Simulation summary

When the (110) surface of CdHgS2 (I-42d) (6.2 Å film) is calculated with optB88-vdW, the VBM depth below vacuum is 5.80 eV.
When AlO₆TaZr(100) surface (P4₂nm) (4.7 Å film) is calculated with r²SCAN+D3(BJ)-ATM, the VBM depth below vacuum is 7.91 eV.
When ordered Ge₀.₇₅Si₀.₂₅(010) surface (Pmm2) (19.5 Å film, hydrogen-capped) is calculated with DFT (r2SCAN), the VBM depth below vacuum is 4.29 eV.
We ran DFT (PBEsol) on BeSeTe₃Zn₃(010) surface (Cm) (4.1 Å film) and found that its VBM depth below vacuum is 5.77 eV.